Calculations on orthorhombic YFe2GaC (yttrium iron gallium carbide) [Cmcm] with DFT-r2SCAN yield a magnetic moment of 0.0 μB per atom. With DFT-r2SCAN, we obtain for cubic intermetallic Ru3Sn7 [Im-3m] a magnetic moment of 0.0 μB per atom. With DFT-r2SCAN, we obtain for Li2MgS2 [Pmn21] a magnetic moment of 0.0 μB per atom. Calculations on cubic Tl2CoPdCl6 (thallium cobalt palladium chloride) [Fm-3m] with r2SCAN+U yield a magnetic moment of 0.1 μB per atom. Calculations on zircon LuVO4 with r2SCAN+rVV10 yield a magnetic moment of 0.0 μB per atom. With DFT-r2SCAN, we obtain for hexagonal intermetallic ThNiAl [P-62m] a magnetic moment of 0.0 μB per atom. With DFT-r2SCAN, we obtain for orthorhombic Ni4SnP3 (nickel tin phosphide) [Pmn21] a magnetic moment of 0.0 μB per atom. Calculations on tetragonal KLiS (potassium lithium sulfide) [P4/nmm] with DFT-PBE yield a magnetic moment of 0.0 μB per atom. With DFT-PBE, we obtain for CeZr4N5 [R-3m] a magnetic moment of 0.0 μB per atom. With DFT-r2SCAN, we obtain for hexagonal K3NdIr2O9 (potassium neodymium iridium oxide) [P63/mmc] (remark: 4f moments left out) a magnetic moment of 0.0 μB per atom. Calculations on tetragonal intermetallic Re11Pd2Al7 [P4/mmm] with DFT-PBE yield a magnetic moment of 0.0 μB per atom. Calculations on triclinic Bi2MnCrO6 (bismuth manganese chromium oxide) [P1] with r2SCAN+U yield a magnetic moment of 0.7 μB per atom. Calculations on Na2BaPb [Fm-3m] with r2SCAN+rVV10 yield a magnetic moment of 0.0 μB per atom. Calculations on hexagonal KYPt2As2 (potassium yttrium platinum arsenide) [P63/mmc] with DFT-r2SCAN yield a magnetic moment of 0.0 μB per atom. Calculations on tetragonal Na6PdI8 (sodium palladium iodide) [I4/mmm] with r2SCAN+rVV10 yield a magnetic moment of 0.0 μB per atom. With r2SCAN+rVV10, we obtain for cubic Ba2OsH6 (barium osmium hydride) [Fm-3m] a magnetic moment of 0.0 μB per atom. With r2SCAN+rVV10, we obtain for Ti2Fe3Sb2 [R3m] a magnetic moment of 0.0 μB per atom. Calculations on Sm3MnPO3Te [P4/nmm] with DFT-r2SCAN (remark: 4f moments left out) yield a magnetic moment of 0.0 μB per atom. With r2SCAN+rVV10, we obtain for orthorhombic Ba2Mn2SbAs3 [Imm2] a magnetic moment of 0.0 μB per atom. Calculations on tetragonal UGeS [P4/nmm] with DFT-r2SCAN yield a magnetic moment of 0.0 μB per atom. With DFT-r2SCAN, we obtain for tetragonal intermetallic Lu2Ni2In [P4/mbm] a magnetic moment of 0.0 μB per atom. With DFT-r2SCAN, we obtain for Na4MnPtS4 [Ibam] a magnetic moment of 0.0 μB per atom. Calculations on monoclinic AgSbSe2F6 [C2/c] with DFT-r2SCAN yield a magnetic moment of 0.0 μB per atom. With r2SCAN+rVV10, we obtain for hexagonal Cs6AgSbTe [P-6] a magnetic moment of 0.0 μB per atom.